[GGA-PBEsol] cubic NiPdSb in No. 216, Si-on-Sb substitution, 1 in 8: density of states within about 0.4 eV of the Fermi energy = 0.668 states/eV per atom